DFT results

## Si4SeS3 (P1)
PET-OMAD-S (machine-learned potential) results
remark: doubtful: it includes the strain energy of another functional's geometry
formation energy: -0.4 eV per atom

## Ge2MgSrZn (I-4m2)
AM05 results
remark: doubtful: it includes the strain energy of another functional's geometry
formation energy: -0.4 eV per atom